Computed values

Task: estimate the r2SCAN+rVV10 result for a gain peak (mostly the O-H stretch of weakly hydrogen-bonded OH bonded to Si) in the infrared difference spectrum (after less before, reacting groups only, field normal to the surface, 20 cm-1 line width) of the step O-H* + O-Si(nPr)Cl2* → (O)2Si(nPr)Cl* + HCl (earlier: Si(nPr)Cl3 binds at O-H and loses Cl as HCl) on amorphous SiO$_2$ surface carrying 4.1 × 10¹⁴ OH/cm² (supercell cross-section 1.5 nm²) (remark: not checked against measurements; one small patch, and a learned potential made the glass; the product may have lower forms).
Answer: IR intensity gain per cell, expressed as a single line of equal peak height 68 km/mol